Calculated properties

1. ZrSiO4 (I41/amd), P on Si's site next to a vacancy of Si, charge 0, Cs symmetry: PBEsol at r2SCAN's lattice average distance between the defect P atom and 4 neighboring O atoms 1.551 Å, d(O–O) at the defect 1.312 Å